Within r2SCAN+U, MnSiAs₂O₆ (P1̄) is found to have a volumetric mass density of 3.53 g/cm^3 and a formation energy ΔE_cp relative to the most competing phases of 10 meV/atom.

Within RPBE, Ti₅CN₄ (101̄10) (R3̄m) is found to have a DFT (RPBE) adsorption energy for N* of 0.16 eV.